HMnOI [Pmc21], -1% biaxial strain in the (010) plane by r²SCAN → hole mass (harmonic mean over directions) 0.529 m_e, largest spin moment on one atom 4.521 μB, energy relative to the unstrained cell 0.989 meV/atom, mean in-plane stress, positive in tension -0.740 GPa
monoclinic AlPd2Si [#14] by r²SCAN → density 7.398 g/cm³, mean distance to the nearest neighbour 2.456 Å, lattice constant a 6.721 Å, lattice constant b 6.331 Å, lattice constant c 5.653 Å, β of the conventional cell 90.02 °
tetragonal ordered Mg0.4Hg0.4Zn0.2Te [#119], +2% biaxial strain in (001), no Poisson relaxation by HSE → computed smallest direct gap 1.178 eV
monoclinic Al2AgBa2O6 [#12] by GGA-PBEsol → volume 16.8 Å³/atom
trigonal Cu2Mg2Ca3P4 [#164] by evGW0@r²SCAN → computed smallest direct gap 1.905 eV, median energy of the optical transitions 4.379 eV
monoclinic Mo6TaNb2 [#12], uniaxially strained by -3% along [100] by GGA-PBEsol → volume 15.8 Å³/atom
tetragonal GaIr4La2Ge3 [#115] by SevenNet-0 (machine-learned potential) → formation energy -0.81 eV/atom
HfGa2F8 [C2/m] by r²SCAN → volume 13.9 Å³/atom